Calculated properties

| Compound | Space group | Functional | Result |
|---|---|---|---|
| Y6BiSb5 | C2/m, No. 12 | r2SCAN+rVV10 | unscreened plasma energy of free electrons 2.22 eV; lowest plasmon 14.96 eV; sunlight absorbed by an opaque piece 60 %; daylight through a 10 nm film 35 %; width of hyperbolic range 0.00 eV; mean interband ε2 from 800 to 2500 nm 8.3 |
| MgZr6Zn2 | C2/m | DFT-r2SCAN | unscreened plasma energy of free electrons 2.86 eV; least unscreened plasma energy over polarisations 2.62 eV; lowest plasmon 15.35 eV; plasmonic quality −ε1/ε2 at 633 nm 0.02; sunlight absorbed by an opaque piece 39 %; daylight through a 10 nm film 20 % |
| ScCoPdIn | F-43m, No. 216 | DFT-r2SCAN | unscreened plasma energy of free electrons 4.03 eV; lowest plasmon 13.00 eV; sunlight absorbed by an opaque piece 45 %; daylight through a 10 nm film 31 %; mean interband ε2 from 800 to 2500 nm 30 |
| V6RuIr | Amm2, No. 38 | DFT-r2SCAN | unscreened plasma energy of free electrons 4.70 eV; least unscreened plasma energy over polarisations 4.39 eV; lowest plasmon 11.12 eV; plasmonic quality −ε1/ε2 at 633 nm 0.07; sunlight absorbed by an opaque piece 35 %; daylight through a 10 nm film 14 % |